DFT results

Ti7Sn4 (C2/m) by HISS → density of states within about 0.4 eV of the Fermi energy 0.604 states/eV per atom
CdZn₃S₃Te (Cm, No. 8), Bi_S defect (site 3 of 3), 1-in-12 replacement by AM05 (remark: doubtful: it includes the strain energy of another functional's geometry) → substitution energy E_sub 2.4 eV